First-principles data

Task: estimate the r2SCAN+rVV10 result for the (111) facet of BeMgCu4Si2Te8 (P-4) (remark: may be polar).
Answer: surface formation energy 0.58 J m⁻²